DFT results

[ωB97M-V/SMD//B3LYP-D4] the aqueous cleavage of the Ti-N bond of Ti(NH2)3-NHTi(NH2)3 (a cluster model of a nitrogen-rich nitride of Ti) by HF2⁻, 3 further explicit waters, etchant at 1 mol/L, a path on which the metal first binds the new group (remark: this method missed its lab check; the change with temperature is unreliable; the metal has fewer neighbors than in many solids, so may react far more easily than its film; the metal may hold too few waters; ωB97M-V's barriers on metals are below measured ones; forms with a further bridge, which can be much lower, were left out): ΔG‡(80 °C, largest rise from reactants or any earlier minimum, incl. off-path) = 45.5 kJ/mol, common logarithm of the transition-state theory (TST) rate per bond per second in 1 molar etchant at 80 °C = 6.1
[ωB97M-V/SMD//B3LYP-D4] Ge–Si bond oxidation in GeH2(SiH3)-SiH3 (SiGe model cluster) by aqueous HO2⁻, no extra waters treated explicitly, 1 molar etchant, oxidation in multiple steps (remark: this method missed its lab check; the change with temperature is unreliable; with so few waters the separated reactants lie too high, so the etchant seems too reactive; ωB97M-V's barriers for Ge and SiGe are far above those from measured etch rates): ΔG‡(80 °C, largest rise from reactants or any earlier minimum, incl. off-path) = 35.6 kJ/mol, common logarithm of the transition-state theory (TST) rate per bond per second in 1 molar etchant at 80 °C = 7.6
[ωB97M-V/SMD//B3LYP-D4] aqueous cleavage of the Zn-O bond of Zn(OH)(H2O)2-OGa(OH)2(H2O) (a cluster model of an oxide of In, Ga, Zn or Sn, such as IGZO or ITO) by H2O2 (keeping its O-O bond), 3 additional explicit water molecules, 1 M etchant, pathway in which the metal first binds the incoming group (remark: this method missed its lab check; the change with temperature is unreliable; the metal has fewer neighbors than in many solids, so may react far more easily than its film; the metal may hold too few waters; ωB97M-V's barriers on metals are below measured ones; forms with a further bridge, which can be much lower, were left out): overall free-energy barrier ΔG‡ (80 °C, largest climb from the reactants or any earlier minimum) = 30.3 kJ/mol, common logarithm of the transition-state theory (TST) rate per bond per second in 1 molar etchant at 80 °C = 8.4
[ωB97M-V/SMD//B3LYP-D4] two-HF pathway for Si–O cleavage in the Si(OH)2F-OSi(OH)3 model of SiO2 in aqueous solution, with 3 extra water molecules treated explicitly, 1 mol L⁻¹ preassembled etchant, via an associative pathway (remark: this method missed its lab check; the change with temperature is unreliable): overall free-energy barrier ΔG‡ (80 °C, largest climb from the reactants or any earlier minimum) = 55.3 kJ/mol, log10 of the Eyring rate constant per bond (s⁻¹) at 80 °C and 1 M preassociated etchant = 4.7